DFT results

NH2 adsorbed on NH-precovered Rh(111) with 4.0 NH per nm² (1.01 nm² cell) was studied in r²SCAN+rVV10//rev-vdW-DF2 (remark: the same calculation in rev-vdW-DF2 missed its lab check on clean surfaces; the slab's lower magnetic state isn't used), where its formation energy relative to NH3(g) and H2(g) equals -0.35 eV and its adsorption energy difference from the bare surface (positive if weaker) equals 0.22 eV.

SiCl3_ads on iridium (111) was studied in optB88-vdW//rev-vdW-DF2 (remark: the same calculation in rev-vdW-DF2 missed its lab check), where its formation energy w.r.t. HCl(g) + SiH4(g) + H2(g) equals -4.28 eV.

Within HSE06 (relaxed in HSE06), the fluorine-on-oxygen substitutional defect in amorphous indium-gallium-zinc oxide (In:Ga:Zn molar ratio of 2:3:1) (at an O site originally bonded to Ga at 1.83 Å, In at 2.01 Å, In at 2.33 Å, Fermi level at the conduction band minimum, against ½F2 and ½O2) (remark: a learned potential made the glass; not checked against measurements; one site in one model) is found to have a defect formation energy, q = +1 of -0.57 eV.

Within r²SCAN+rVV10//rev-vdW-DF2, CH2N_ads on tungsten (110) (remark: the same calculation in rev-vdW-DF2 missed its lab check) is found to have a formation energy w.r.t. CH4(g) + NH3(g) + H2(g) of -0.25 eV.

Within rev-vdW-DF2, Co(CO)3 adsorbed on Si-terminated CoSi2(111) precovered with 2.7 Co per nm² (1.12 nm² cell) (remark: this method missed its lab check on clean surfaces) is found to have a formation energy relative to Co(s), CH4(g), H2O(g) and H2(g) of 3.14 eV.

CH3CHCH adsorbed on Si-terminated C54-TiSi2(111) was studied in rev-vdW-DF2 (remark: this method missed its lab check), where its formation energy relative to CH4(g) and H2(g) equals 2.34 eV.

interstitial O2 in amorphous In-Ga-O (In:Ga = 2:1) (at a site beside a void where it rests at charge 0 as a triplet O2 molecule, with O bonded to no metal, and O bonded to no metal, Fermi level at the conduction band minimum, against O2 gas) was studied in HSE06 (relaxed in HSE06) (remark: a learned potential made the glass; not checked against measurements, and a related check on crystals missed; without dispersion; one site in one model), where its defect formation energy, q = 0 equals 1.24 eV.

C2 adsorbed on Mo(111) was studied in r²SCAN+rVV10//rev-vdW-DF2 (remark: the same calculation in rev-vdW-DF2 missed its lab check), where its formation energy relative to CH4(g) and H2(g) equals 1.73 eV.

Within optB88-vdW//rev-vdW-DF2, Al(N(CH3)2)3F adsorbed on Al/Rh-terminated RhAl(110) (remark: the same calculation in rev-vdW-DF2 missed its lab check) is found to have a formation energy with Al(s), CH4(g), NH3(g), HF(g) and H2(g) as reference species of 0.47 eV.

Within rev-vdW-DF2, cyclic C(C(C)(CH3))CHCHC(CH)CHCH adsorbed on Ru(10-11) (remark: this method missed its lab check) is found to have a formation energy relative to CH4(g) and H2(g) of 7.28 eV.

C2* on Al/Ir-terminated IrAl(110) was studied in rev-vdW-DF2 (remark: this method missed its lab check), where its formation energy relative to CH4(g) and H2(g) equals 3.51 eV.

Al(CH3CH(CH2)CH3)3Br* on Al-terminated Al3Ta(110) was studied in r²SCAN+rVV10//rev-vdW-DF2 (remark: the same calculation in rev-vdW-DF2 missed its lab check), where its formation energy relative to Al(s), HBr(g), CH4(g) and H2(g) equals 5.76 eV.

Within RPBE//rev-vdW-DF2, H adsorbed on the Ni/Si-terminated NiSi(111) surface with 7.8 preadsorbed Si atoms per nm² (1.16 nm² cell) (remark: the same calculation in rev-vdW-DF2 missed its lab check on clean surfaces; the surface itself rearranges) is found to have a formation energy referenced to gas-phase H2 of -0.19 eV and an adsorption energy difference from the bare surface (positive if weaker) of 0.34 eV.

adsorbed TaF on Si-terminated TaSi2(10-12) was studied in rev-vdW-DF2 (remark: this method missed its lab check), where its energy of formation from Ta(s), HF(g) and H2(g) equals -1.62 eV.

one N atom replacing one O atom in amorphous In-Zn oxide (In:Zn atomic ratio 2:1) (at an O site originally bonded to Zn at 1.98 Å, In at 2.12 Å, In at 2.12 Å, In at 2.59 Å, Fermi level at the conduction band minimum, against ½N2 and ½O2) was studied in r2SCAN meta-GGA (remark: a learned potential made the glass; not checked against measurements, and a related check on crystals missed; one site in one model; in a larger cell the conduction band may take its electrons), where its defect formation energy, q = -1 equals 4.55 eV.

Within HSE06 (relaxed in HSE06), N on O's site in amorphous In-Ga oxide (In:Ga = 1:5) (at an O site originally bonded to Ga at 1.80 Å, Ga at 1.85 Å, Ga at 1.95 Å, Fermi level at the conduction band minimum, against ½N2 and ½O2) (remark: a learned potential made the glass; not checked against measurements, and a related check on crystals missed; one site in one model) is found to have a defect formation energy, q = +1 of 6.77 eV, a defect formation energy, q = 0 of 4.82 eV and a defect formation energy, q = -1 of 3.93 eV.

Within rev-vdW-DF2, TaNCl adsorbed on the nitrogen-terminated (10-11) face of epsilon-phase TaN (remark: this method missed its lab check) is found to have a formation energy relative to Ta(s), HCl(g), NH3(g) and H2(g) of -3.05 eV.

Al(CH3)Br on Al-terminated γ-TiAl(110) was studied in r²SCAN+rVV10//rev-vdW-DF2 (remark: the same calculation in rev-vdW-DF2 missed its lab check; the slab's lower magnetic state isn't used), where its formation energy relative to Al(s), HBr(g), CH4(g) and H2(g) equals -1.88 eV.

SiCH3* on Ni(111) was studied in rev-vdW-DF2 (remark: this method missed its lab check), where its formation energy w.r.t. CH4(g) + SiH4(g) + H2(g) equals -1.19 eV.

Within r2SCAN meta-GGA, vacant N site near the junction of Si3N4 with the (111) surface of Si (5.1 Å into the amorphous Si3N4 from interface 2, at a site bonded to 3 Si, Fermi level at the VBM of Si, against N2 molecules) (remark: one site in one model; not converged with the cell's size; not checked against measurements) is found to have a formation energy (q = +1) of 1.97 eV, a formation energy (q = 0) of 3.42 eV and a formation energy (q = -1) of 3.66 eV.

O_i in a-InGaZnO4 (quench rate 270 K/ps) (at a site where it rests at charge 0 as a peroxide ion, with O bonded to Ga at 1.98 Å, Ga at 2.12 Å, and O bonded to In at 2.09 Å, In at 2.22 Å, Fermi level at the conduction band minimum, against ½O2) was studied in DD-PBE0 (remark: a learned potential made the glass; not checked against measurements, and a related check on crystals missed; a single hole may be bound too weakly; one site in one model; a lower form of another sort isn't counted), where its defect formation energy, q = -1 equals -0.26 eV.

Within r²SCAN+rVV10//rev-vdW-DF2, AlH(N(CH3)3) adsorbed on Co(0001) (remark: the same calculation in rev-vdW-DF2 missed its lab check) is found to have a formation energy relative to Al(s), CH4(g), NH3(g) and H2(g) of 0.91 eV.

Within RPBE//rev-vdW-DF2, MoO(OH)Br2 surface species on an MoSi2(112) slab (tetragonal, Si-terminated) (remark: the same calculation in rev-vdW-DF2 missed its lab check; the surface itself rearranges) is found to have a formation energy relative to Mo(s), HBr(g), H2O(g) and H2(g) of -2.51 eV.

interstitial O in non-crystalline Ga-Zn oxide of metal ratio Ga:Zn = 1:1 (at a site where it rests at charge 0 as a peroxide ion, with O bonded to Ga at 1.98 Å, Zn at 2.15 Å, and O bonded to Ga at 1.92 Å, Zn at 1.98 Å, Zn at 2.15 Å, Fermi level at the conduction band minimum, against ½O2) was studied in HISS (remark: a learned potential made the glass; not checked against measurements, and a related check on crystals missed; a single hole may be bound too weakly; one site in one model), where its defect formation energy, q = -1 equals 0.00 eV.